crystal	symmetry	system	functional	result
Mo<sub>2</sub>SSe<sub>3</sub>	P3m1, trigonal	+2% biaxial strain in the (0001) plane	rev-vdW-DF2	strain-induced change in total energy 10.35 meV atom⁻¹; avg. in-plane stress (+ = tension) 4.211 GPa
CdZn<sub>3</sub>S<sub>4</sub>	P3m1, trigonal	+1.5% biaxial strain in the (10-10) plane	PET-MAD-S 1.6+D3(BJ) (machine-learned potential)	strain-induced change in total energy 3.560 meV atom⁻¹; avg. in-plane stress (+ = tension) 1.815 GPa
cubic lanthanum aluminum oxide	-	-0.75% biaxial strain in the (001) plane	DFT-PBEsol	strain-induced change in total energy 1.579 meV atom⁻¹; avg. in-plane stress (+ = tension) -3.076 GPa
α-quartz silicon dioxide	-	+2% biaxial strain in the (0001) plane, other dimensions held	Vashishta (force field)	strain-induced change in total energy 2.652 meV atom⁻¹; avg. in-plane stress (+ = tension) 1.628 GPa
sodium nitrite	Imm2, orthorhombic	-2.4% biaxial strain in the (100) plane	PBE+D4	strain-induced change in total energy 3.266 meV atom⁻¹; avg. in-plane stress (+ = tension) -1.623 GPa
rock-salt scandium mononitride	Fm-3m, cubic	+1% uniaxial strain along [001]	DFT-r2SCAN	strain-induced change in total energy 1.262 meV atom⁻¹; uniaxial tensile stress (negative in compression) 3.484 GPa
AgInSeTe	I2<sub>1</sub>2<sub>1</sub>2<sub>1</sub>, orthorhombic	-1.6% biaxial strain in the (001) plane	PET-OMAD-S (machine-learned potential)	strain-induced change in total energy 1.866 meV atom⁻¹; avg. in-plane stress (+ = tension) -0.620 GPa
Na<sub>2</sub>LiF<sub>3</sub>	P-3m1, trigonal	+1% biaxial strain in the (0001) plane	RPBE	strain-induced change in total energy 0.632 meV atom⁻¹; avg. in-plane stress (+ = tension) 0.878 GPa